Simulation summary

When IrNb3S8 in C2/c is calculated with r²SCAN+rVV10, the density of states at the Fermi level with spin-orbit coupling is 0.34 per eV per atom and the cohesive energy including spin-orbit coupling is 5.29 eV/atom.
We ran r2SCAN on YSnGe2 in P4/mmm and found that its density of states at the Fermi level with spin-orbit coupling is 0.47 per eV per atom.
We ran r2SCAN on Pr3Rh4Pb13 in Pm-3n and found that its density of states at the Fermi level with spin-orbit coupling is 0.37 per eV per atom.
When Gd2PtBr2 in R-3m is calculated with r²SCAN+rVV10, the density of states at the Fermi level with spin-orbit coupling is 0.33 per eV per atom.